Within RPBE, the (213̄1) twin boundary in hcp ruthenium containing nitrogen impurities (1.07 solute atoms per nm²) (remark: the same calculation in r2SCAN missed its lab check) is found to have a minimum segregation energy over all sites, relative to the most stable bulk Ru site (negative if bound) of -1.59 eV.